Computed values

At the HSE06 level, monoclinic CaPb₂SnTe₄ [P2/m] (+2.4% strain applied along the [001] axis) (remark: without LO-TO splitting) shows a highest Γ-point phonon frequency of 167 cm-1. According to HSE06, orthorhombic Ti₃Zn₂Al [Cmmm] (remark: without LO-TO splitting) has a highest Γ-point phonon frequency of 322 cm-1. At the PBEsol level, monoclinic CaMn₂Sb₂ [P2₁/m] (lattice fixed to that of CaMn₂Bi₂) (remark: without LO-TO splitting) shows a highest Γ-point phonon frequency of 220 cm-1. According to LDA, hexagonal RbCuS [P6₃/mmc] (remark: without LO-TO splitting) has a highest Γ-point phonon frequency of 269 cm-1.